{"formula": "amorphous InGaZnO_x (In/Ga/Zn molar ratio 5/1/6)", "case": "In atom (neighbours O at 2.11, 2.15, 2.16, 2.17, 2.25 and 2.29 Å; nearest metal Zn at 2.95 Å), pristine structure from quench run 2", "xc": "r2SCAN meta-GGA", "remark": "not checked against measurements; a learned potential made the glass", "In 1s binding energy shift in the initial-state approximation, relative to the In mean in the pristine film [eV]": -0.08}
{"formula": "amorphous InGaZnO_x (In/Ga/Zn molar ratio 10/1/1)", "case": "In atom (bonded to 6 O; 3.79 Å from the defect) at an O vacancy holding one H (charge -1; as H on metal; the missing O was bonded to 3 In; nearest metals In at 2.1 Å, In at 2.2 Å, In at 2.3 Å, In at 2.6 Å and In at 3.6 Å)", "xc": "r2SCAN meta-GGA", "remark": "not checked against measurements; a learned potential made the glass; it may ionize in a larger cell; metals trap two of the electrons, and in HSE06 such forms are almost never as stable as charge +1; without the cell's charged background, about 0.2 eV higher per unit of positive charge; with the core hole its sign may differ", "In 1s binding energy shift in the initial-state approximation, relative to the In mean in the pristine film [eV]": 0.26, "In 1s binding energy shift without final-state effects, relative to the same atom in the absence of the defect [eV]": -0.21}
{"formula": "amorphous InGaZnO_x (In/Ga/Zn molar ratio 2/1/1)", "case": "In atom (bonded to 5 O; to 6 O without the defect; 3.83 Å from the defect) at interstitial H (charge -1; as H on metal; nearest metals In at 1.7 Å, Zn at 2.3 Å, Ga at 3.0 Å, In at 3.4 Å and In at 3.4 Å)", "xc": "r2SCAN meta-GGA", "remark": "not checked against measurements; a learned potential made the glass; usually not the lowest form at this charge; without the cell's charged background, about 0.2 eV higher per unit of positive charge; with the core hole its sign may differ", "In 1s binding energy shift in the initial-state approximation, relative to the In mean in the pristine film [eV]": -0.26, "In 1s binding energy shift without final-state effects, relative to the same atom in the absence of the defect [eV]": -0.01}
{"formula": "In2O3 in the amorphous phase", "case": "In atom (bonded to 6 O; 3.47 Å from the defect) at interstitial H (charge +1; as a hydroxyl; nearest metals In at 2.7 Å, In at 2.7 Å, In at 2.8 Å, In at 3.1 Å and In at 3.3 Å)", "xc": "r2SCAN meta-GGA", "remark": "not checked against measurements; a learned potential made the glass; includes a lasting rearrangement of the glass; without the cell's charged background, about 0.2 eV higher per unit of positive charge; with the core hole its sign may differ", "In 1s binding energy shift in the initial-state approximation, relative to the In mean in the pristine film [eV]": 0.01, "In 1s binding energy shift without final-state effects, relative to the same atom in the absence of the defect [eV]": -0.07}
{"formula": "amorphous In-Ga-Zn oxide (In:Ga:Zn = 3:1:1)", "case": "In atom (bonded to 6 O; 3.07 Å from the defect) at interstitial H (charge -1; as a hydroxyl; nearest metals In at 2.5 Å, Zn at 2.7 Å, In at 2.7 Å, In at 2.8 Å and In at 3.1 Å)", "xc": "r2SCAN meta-GGA", "remark": "not checked against measurements; a learned potential made the glass; it may ionize in a larger cell; metals trap two of the electrons, and in HSE06 such forms are almost never as stable as charge +1; includes a lasting rearrangement of the glass; without the cell's charged background, about 0.2 eV higher per unit of positive charge; with the core hole its sign may differ", "In 1s binding energy shift in the initial-state approximation, relative to the In mean in the pristine film [eV]": -0.13, "In 1s binding energy shift without final-state effects, relative to the same atom in the absence of the defect [eV]": 0.15}
{"formula": "a-In-Zn-O (cation ratio In:Zn = 1:2)", "case": "In atom (neighbours O at 2.08, 2.13, 2.14, 2.20 and 2.24 Å; nearest metal Zn at 2.88 Å), pristine structure from quench run 2", "xc": "r2SCAN meta-GGA", "remark": "not checked against measurements; a learned potential made the glass", "In 1s binding energy shift in the initial-state approximation, relative to the In mean in the pristine film [eV]": 0.12}
{"formula": "InGaZnO4 (amorphous, quench rate = 270 K/ps)", "case": "In atom (with a share of the trapped electrons; neighbours O at 2.06, 2.15 and 2.23 Å; nearest metal Ga at 2.57 Å; 3.79 Å from the defect) at interstitial H (charge -1; as a hydroxyl; nearest metals Zn at 2.6 Å, Zn at 2.7 Å, Zn at 2.8 Å, In at 2.9 Å and In at 3.3 Å)", "xc": "r2SCAN meta-GGA", "remark": "not checked against measurements; a learned potential made the glass; metals trap two of the electrons, and in HSE06 such forms are almost never as stable as charge +1; includes a lasting rearrangement of the glass; without the cell's charged background, about 0.2 eV higher per unit of positive charge; with the core hole its sign may differ", "In 1s binding energy shift in the initial-state approximation, relative to the In mean in the pristine film [eV]": 0.17, "In 1s binding energy shift without final-state effects, relative to the same atom in the absence of the defect [eV]": 0.22}
{"formula": "amorphous In-Ga-Zn oxide (In:Ga:Zn = 4:2:3)", "case": "In atom (bonded to 5 O; to 6 O without the defect; 2.31 Å from the defect) at an O vacancy (charge 0; the missing O was bonded to 2 In and 1 Ga; nearest metals Ga at 1.4 Å, In at 1.8 Å, In at 2.3 Å, Zn at 2.7 Å and Zn at 3.4 Å)", "xc": "r2SCAN meta-GGA", "remark": "not checked against measurements; a learned potential made the glass; with the core hole its sign may differ", "In 1s binding energy shift in the initial-state approximation, relative to the In mean in the pristine film [eV]": 0.02, "In 1s binding energy shift without final-state effects, relative to the same atom in the absence of the defect [eV]": 0.25}
{"formula": "amorphous InGaZnO_x (In/Ga/Zn molar ratio 5/1/3)", "case": "In atom (bonded to 6 O; to 5 O without the defect; 2.69 Å from the defect) at interstitial H (charge +1; as a hydroxyl; nearest metals Zn at 2.3 Å, In at 2.6 Å, In at 2.7 Å, In at 2.8 Å and In at 2.9 Å)", "xc": "r2SCAN meta-GGA", "remark": "not checked against measurements; a learned potential made the glass; without the cell's charged background, about 0.2 eV higher per unit of positive charge; with the core hole its sign may differ", "In 1s binding energy shift in the initial-state approximation, relative to the In mean in the pristine film [eV]": 0.11, "In 1s binding energy shift without final-state effects, relative to the same atom in the absence of the defect [eV]": -0.05}
{"formula": "amorphous InGaZnO_x (In/Ga/Zn molar ratio 4/1/1)", "case": "In atom (neighbours O at 2.11, 2.17, 2.25, 2.25 and 2.38 Å; H at 1.87 Å; nearest metal In at 3.23 Å; 1.8 Å from the defect) at an O vacancy holding one H (charge -1; as H on metal; the missing O was bonded to 4 In; nearest metals In at 1.8 Å, In at 2.0 Å, In at 2.6 Å, In at 2.8 Å and In at 3.4 Å)", "xc": "r2SCAN meta-GGA", "remark": "not checked against measurements; a learned potential made the glass; it may ionize in a larger cell; metals trap two of the electrons, and in HSE06 such forms are almost never as stable as charge +1; without the cell's charged background, about 0.2 eV higher per unit of positive charge; with the core hole its sign may differ", "In 1s binding energy shift in the initial-state approximation, relative to the In mean in the pristine film [eV]": 0.41, "In 1s binding energy shift without final-state effects, relative to the same atom in the absence of the defect [eV]": 0.06}
{"formula": "amorphous InGaZnO_x (In/Ga/Zn molar ratio 1/3/6)", "case": "In atom (bonded to 5 O; 2.71 Å from the defect) at interstitial H (charge -1; as H on metal; nearest metals Ga at 1.6 Å, Zn at 2.1 Å, In at 2.7 Å, Zn at 3.2 Å and Ga at 3.3 Å)", "xc": "r2SCAN meta-GGA", "remark": "not checked against measurements; a learned potential made the glass; usually not the lowest form at this charge; includes a lasting rearrangement of the glass; without the cell's charged background, about 0.2 eV higher per unit of positive charge; with the core hole its sign may differ", "In 1s binding energy shift in the initial-state approximation, relative to the In mean in the pristine film [eV]": -0.35, "In 1s binding energy shift without final-state effects, relative to the same atom in the absence of the defect [eV]": -0.56}
{"formula": "a-In-Ga-O (cation ratio In:Ga = 2:1)", "case": "In atom (bonded to 5 O; 2.64 Å from the defect) at interstitial H (charge -1; as a hydroxyl; nearest metals In at 2.5 Å, Ga at 2.5 Å, In at 2.6 Å, In at 2.6 Å and In at 2.9 Å)", "xc": "r2SCAN meta-GGA", "remark": "not checked against measurements; a learned potential made the glass; it may ionize in a larger cell; metals trap two of the electrons, and in HSE06 such forms are almost never as stable as charge +1; includes a lasting rearrangement of the glass; without the cell's charged background, about 0.2 eV higher per unit of positive charge; with the core hole its sign may differ", "In 1s binding energy shift in the initial-state approximation, relative to the In mean in the pristine film [eV]": -0.38, "In 1s binding energy shift without final-state effects, relative to the same atom in the absence of the defect [eV]": 0.11}